First-principles data

formula; symmetry; case; functional; net spin moment change of the simulation cell after inserting one helium atom [μ_B]
WP2; Cmc21; interstitial He; r2SCAN meta-GGA; 0.00
PtSnSe; P213, No. 198; He(i); r2SCAN meta-GGA; 0.00